formula & space group & case & theory & remark & energy relative to the FM-initialized state [meV per Mn atom] \\
\hline
NiAs-type manganese monoantimonide & - & NSP calculation & AM05 & doubtful: it includes the strain energy of another functional's geometry & 138.3 \\
BaSrMn$_2$O$_6$ & No. 187 & NSP calculation & MS2 & doubtful: it includes the strain energy of another functional's geometry & 1357 \\
pyrochlore In$_2$Mn$_2$O$_7$ & - & NSP calculation & PBE+U & doubtful: it includes the strain energy of another functional's geometry & 3114 \\
Mn$_2$OS & No. 166 & NSP calculation & LDA (VWN) & doubtful: it includes the strain energy of another functional's geometry & 154.8 \\